DFT results

Within r²SCAN with HSE06 band edges, a Mn_Ba center in rhombohedral BaTiO3 (remark: a further charge may be stable; this method missed its lab check) is found to have a maximum stable charge state, q_max of 4 e.
Within RPBE//r²SCAN+rVV10, the removal of one surface atom as W(g) on W(110), with half a layer of O in threefold hollows (2×1), after adsorbing 7.1 F per nm² (1.13 nm² cell) (remark: not checked against measurements; a rebuilt layer, which a real surface needn't reach; an upper bound) is found to have a ΔE_removal at the most favorable site found, with any ligands drawn from the surface of 6.83 eV.
a single absorbed water molecule in amorphous Ga2O3 (as H2O or 2 OH) (Fermi level at the conduction band minimum, against water vapour) was studied in HSE06 (remark: a learned potential made the glass; not checked against measurements, and a related check on crystals missed; without dispersion), where its σ(E_f) over sites next to voids, two-hydroxyl form, q = 0 equals 0.52 eV and its standard deviation over near-void sites of the q = 0 formation energy, molecularly incorporated equals 0.43 eV.
Within PBEsol on r²SCAN+rVV10 geometries, a shorted capacitor of polar (Pca21) Hf0.5Zr0.5O2 (001) between Mo(110) electrodes (8 cation planes thick, ordered alloy, bcc Mo strained to fit the film, abrupt single-domain model, polarization counted from cubic fluorite, with Ta in place of the metal of the electrode's first plane at its top interface, polarized away from the top interface) (remark: the same calculation in HSE06 missed its lab check) is found to have an electron injection barrier at the electrode from which the polarization points away of 1.09 eV, an electron SBH at the interface on the head side of the polarization vector of 1.27 eV, a hole SBH at the interface on the tail side of the polarization vector of 2.95 eV and a hole barrier height for polarization directed toward the interface of 2.77 eV.
ZnTe (space group F-43m) doped with P to 1.1×10²¹ cm⁻³ (6.25% substitution of Te) (periodic array of neutral dopants, at the undoped r2SCAN+rVV10 lattice, no spin-orbit coupling) was studied in TASK on r²SCAN geometries (remark: not checked against measurements), where its hole Fermi energy Ev − EF of the undoped host at equal hole density in the rigid-band approximation equals 0.258 eV and its electronic density of states at EF from the undoped band structure, held rigid with the same number of valence band holes equals 6.8e+21 per eV per cm³.
A C atom (in CH3; bonded to 3 H, and to O of the surface) of reacted AlMe2Cl (split into CH3AlCl (on Cu and O) and CH3O (with O from the slab, with no bond to the surface)) on Cu2O(111) (clean surface) (coverage 0.81 per nm²) was studied in r²SCAN+rVV10 (remark: another termination may be more stable; the surface is metastable, as it has a lower form; other products may be lower), where its d_C-H equals 1.09 Å, its r(C_ads–O_surf) equals 1.44 Å and its vertical offset Δz from the highest non-H atom of the pre-adsorption surface equals 2.2 Å.
Within r²SCAN, a Ga atom (bonded to 4 O; 3.91 Å from the defect) at an O vacancy holding one H (charge -1; as H on metal; the missing O was bonded to 1 In, 2 Ga and 1 Zn; nearest metals Zn at 1.9 Å, Ga at 1.9 Å, In at 2.5 Å, Ga at 2.9 Å and Ga at 3.1 Å) in InGaZnO4 in the amorphous phase (remark: such values missed their lab check; a learned potential made the glass; it may ionize in a larger cell; metals trap two of the electrons, and in HSE06 such forms are almost never as stable as charge +1; includes a lasting rearrangement of the glass) is found to have a ⁷¹Ga QCC (C_Q) of 12.3 MHz and a quadrupolar asymmetry parameter ηQ of 0.58.
An In atom (with a share of the trapped electrons; neighbours O at 2.06, 2.06, 2.15 and 2.41 Å; nearest metal In at 2.83 Å; 4.22 Å from the defect) at interstitial H (charge -1; as a hydroxyl; nearest metals In at 2.6 Å, In at 3.0 Å, In at 3.0 Å, In at 3.3 Å and In at 3.3 Å) in amorphous In-Zn mixed oxide with a molar In-to-Zn ratio of 5:1 was studied in r²SCAN (remark: a learned potential made the glass; the structure isn't a minimum in HSE06; it may ionize in a larger cell; metals trap two of the electrons, and in HSE06 such forms are almost never as stable as charge +1; includes a lasting rearrangement of the glass), where its increase in s-electron count within the atomic sphere relative to the same atom without the defect equals 0.07.
An O atom (bonded to 1 In and 3 Zn at 1.96 to 2.09 Å) in amorphous In-Zn mixed oxide with a molar In-to-Zn ratio of 1:2 (defect-free, quenched sample 4) was studied in HSE06 on r²SCAN geometries (remark: such values missed their lab check; a learned potential made the glass), where its ¹⁷O C_Q equals 1.96 MHz.
A gain peak (mostly the O-H stretch of OH bonded to Si) in the infrared difference spectrum (after less before, reacting groups only, field normal to the surface, 20 cm-1 line width) of the step O-SiMe3* + Si2Cl6 → O-Si(SiCl3)Cl2* + SiMe3Cl (earlier: SiMe3(NMe2) binds at O-H and loses NMe2 as HNMe2; SiCl3 = trichlorosilyl) on α-cristobalite SiO2(101) with a single-silanol density of 4.9 nm⁻² (1.6 nm² cell) was studied in r²SCAN+rVV10 (remark: such values missed their lab check in r2SCAN+rVV10; the product may have lower forms), where its harmonic normal-mode frequency equals 3836 cm-1.
A surface Ta atom (bonded to 5 N, and to C of the adsorbate; 0.6 Å below the adsorbate-free surface's top heavy atom) beside intact adsorbed Pt(MeCp)Me3 on bare cubic TaN(100), distorted (coverage 0.65 per nm²) was studied in r²SCAN on r²SCAN+rVV10 geometries (remark: the thin slab distorts; the surface is metastable, as it has a lower form; partly dissociated, with a bond stretched by over 18%), where its Bader charge on Ta in the ground state equals 2.00 e and its final-state partial charge on Ta from Bader analysis, including the charge of the core hole equals 1.48 e.
A Zn atom (bonded to 4 O; 3.19 Å from the defect) (the higher in shift of 2 such) at interstitial H (charge -1; as a hydroxyl; nearest metals Zn at 2.4 Å, Zn at 2.7 Å, Zn at 2.7 Å, In at 2.8 Å and In at 2.9 Å) in amorphous In-Zn oxide (In:Zn = 1:3) was studied in r²SCAN (remark: not checked against measurements; a learned potential made the glass; it may ionize in a larger cell; metals trap two of the electrons, and in HSE06 such forms are almost never as stable as charge +1; includes a lasting rearrangement of the glass; without the cell's charged background, about 0.2 eV higher per unit of positive charge; with the core hole its sign may differ), where its Zn 1s BE shift (initial state only) vs. mean Zn BE of the defect-free film equals -0.16 eV and its ΔEB(Zn 1s, initial state) with respect to the same site in the defect-free cell equals 0.02 eV.